At the DFT-PBEsol level, an ultrathin sheet of ordered Bi2S1.5Te1.5 (uniaxially strained in-plane by +3%, normal to a shortest lattice vector) (remark: doubtful) shows an ionization potential of 5.36 eV.